DFT results

r²SCAN+rVV10 run on In3AsP2 in Cc, no. 9 finished: electron density of states mass = 0.057 m_e, effective density of conduction states at 300 K = 3.4e+17 per cm³, distance to the next conduction band = 0.79 eV, hole mass = 0.47 m_e, hole density of states mass = 1.2 m_e, effective density of valence states at 300 K = 3.3e+19 per cm³